Calculated properties

Crystal	Space group	Functional	Result
tetragonal GaRuV$_{4}$	P4/mmm	DFT-r2SCAN	smallest vanadium–vanadium separation d$_{min}$ 2.56 Å; closest V–Ru contact distance 2.62 Å; closest V–Ga contact distance 2.64 Å
rhombohedral GaInMg$_{3}$O$_{6}$	R3m	DFT-r2SCAN	closest Ga–O contact distance 1.92 Å; closest Mg–O contact distance 1.95 Å; closest In–O contact distance 2.19 Å